Simulation summary

1. Pd3Si (Pnma), temperature: 300, doping: 20: r2SCAN with spin-orbit coupling electron conductivity effective mass m*c (n = 10²⁰ cm⁻³, T = 300 K) 0.42 m0, conductivity effective mass at a hole concentration of 10²⁰ cm⁻³ and 300 K 0.36 m0